r2SCAN + Boltzmann transport with a constant mean free path run on Y5Ge4 (space group Cmce, orthorhombic), r²SCAN geometry, b < c < a setting (remark: this method missed its lab check; so anisotropic that a polycrystal's value can lie far from the mean) finished: Hall carrier concentration n_H at 295 K (from the magnitude of the mean R_H) = 0.755 ×10²² cm⁻³, Hall-effect mobility at 295 K per nm of carrier mean free path = 2.31 cm² V⁻¹ s⁻¹
r2SCAN+SOC + Boltzmann transport with a constant mean free path run on Ni13In9 (space group C2/m, monoclinic), r²SCAN geometry, b < c < a setting (remark: the same calculation in r2SCAN missed its lab check) finished: Hall carrier concentration n_H at 295 K (from the magnitude of the mean R_H) = 5.96 ×10²² cm⁻³, Hall-effect mobility at 295 K per nm of carrier mean free path = 0.601 cm² V⁻¹ s⁻¹
LAK + Boltzmann transport with a constant mean free path run on Ti8C5 (space group R-3m, rhombohedral), geometry optimized at the r²SCAN level (remark: the same calculation in r2SCAN missed its lab check) finished: Hall carrier concentration n_H at 295 K (from the magnitude of the mean R_H) = 1.87 ×10²² cm⁻³, Hall-effect mobility at 295 K per nm of carrier mean free path = 1.06 cm² V⁻¹ s⁻¹
r2SCAN + Boltzmann transport with a constant mean free path run on Na3AgIn2 (space group Fd-3m, cubic), geometry optimized at the r²SCAN level (remark: this method missed its lab check; may not be converged) finished: Hall carrier concentration n_H at 295 K (from the magnitude of the mean R_H) = 1.07 ×10²² cm⁻³, Hall-effect mobility at 295 K per nm of carrier mean free path = 1.75 cm² V⁻¹ s⁻¹